Within r²SCAN+rVV10, an S vacancy with added 2 F near the interface of amorphous SiO2 on monolayer MoS2 (at a depth of 1.5 Å in single-layer MoS₂ from interface 1) (remark: one site in one model; one charge is only metastable; the defect moves or rebonds away from this site; includes a wider rearrangement of the stack; the same calculation in HSE06 missed its lab check) is found to have a (-1/-2) charge transition level above the VBM of monolayer MoS₂ of 2.04 eV.

V_S near the a-HfO₂/1L-MoS₂ interface (in monolayer MoS₂, 1.5 Å from interface 2, coordinated by 3 Mo) was studied in TASK (remark: one site in one model; one charge is only metastable; a broken-symmetry spin state; the same calculation in HSE06 missed its lab check), where its (-1/-2) charge transition level above the VBM of monolayer MoS₂ equals 1.97 eV.